DFT results

[revPBE] MgAl2O4 in R3m, Ge substituting for Al (6-fold site), 12.5% Ge (remark: doubtful): total spin moment per cell = 0.440 Bohr magnetons, largest atomic spin magnetic moment = 0.162 Bohr magnetons
[r2SCAN meta-GGA] GaAl₃O₆ in Cm, V_Al⁰ (site 2 of 3), 30-atom cell: total spin moment per cell = 3 Bohr magnetons, largest atomic spin magnetic moment = 0.529 Bohr magnetons
[PBE0] In₅PAs₃Sb in Cm, V_As⁰ (site 2 of 3), 30-atom cell (remark: doubtful): total spin moment per cell = 1 Bohr magnetons
[DFT (PBE)] KScSTe in R3m, V_K⁰, 28-atom cell (remark: doubtful): total spin moment per cell = 0.229 Bohr magnetons, largest atomic spin magnetic moment = 0.016 Bohr magnetons
[DFT-LDA] beta-Si₃N₄, Al_Si, 1 in 12 (remark: doubtful: the moment doesn't fit the electron count, so bands are partly filled on this k-mesh): total spin moment per cell = 0.852 Bohr magnetons, largest atomic spin magnetic moment = 0.214 Bohr magnetons
[r2SCAN meta-GGA] MnZnS2 in Cm, Al substituting for Zn, 1 in 8 (remark: doubtful): total spin moment per cell = 0.187 Bohr magnetons, largest atomic spin magnetic moment = 4.045 Bohr magnetons
[DFT-LDA] rutile ZnF₂, Fᵢ⁰, 24-atom cell: total spin moment per cell = 1 Bohr magnetons, largest atomic spin magnetic moment = 0.449 Bohr magnetons
[PBE+D3(BJ)] Al₄TeSeS₂ in P3m1, V_Al⁰ (site 4 of 4), 32-atom cell (remark: doubtful): total spin moment per cell = 0.334 Bohr magnetons, largest atomic spin magnetic moment = 0.067 Bohr magnetons
[DFT (PBEsol)] cubic K₂Sn₂O₃, Kᵢ⁰, 28-atom cell (remark: doubtful): total spin moment per cell = 0.188 Bohr magnetons, largest atomic spin magnetic moment = 0.010 Bohr magnetons
[DFT (PBEsol)] LaCuOSe in P4/nmm, Zr_La, 1 in 8 (remark: doubtful: the moment doesn't fit the electron count, so bands are partly filled on this k-mesh): total spin moment per cell = 0.704 Bohr magnetons, largest atomic spin magnetic moment = 0.280 Bohr magnetons
[WC] InGaAlAs3 in Pm, neutral As vacancy (site 2 of 6), 24-atom cell (remark: doubtful): total spin moment per cell = 0.150 Bohr magnetons, largest atomic spin magnetic moment = 0.010 Bohr magnetons
[PW91] open-framework Si (Si24), V_Si⁰ (site 1 of 3), 36-atom cell (remark: doubtful): total spin moment per cell = 0.475 Bohr magnetons, largest atomic spin magnetic moment = 0.171 Bohr magnetons
[DFT (PBE)] LaYO₃ in P3̄m1, F_O (next to 4 Y), 16.7% F (remark: doubtful): total spin moment per cell = 0.001 Bohr magnetons, largest atomic spin magnetic moment = 0.000 Bohr magnetons
[vdW-DF-C09] Pd₃P₂S₈ in P3̄m1, In_Pd, 11.1% In: total spin moment per cell = 0.961 Bohr magnetons, largest atomic spin magnetic moment = 0.243 Bohr magnetons
[PBEsol0] Al₄TeSe₂S in P3m1, Br_Se (site 2 of 2), 1 in 8 (remark: doubtful): total spin moment per cell = 0.500 Bohr magnetons, largest atomic spin magnetic moment = 0.023 Bohr magnetons
[DFT (PBE)] Zr3PtS8 in R-3m, neutral O interstitial, 24-atom cell: total spin moment per cell = 1.926 Bohr magnetons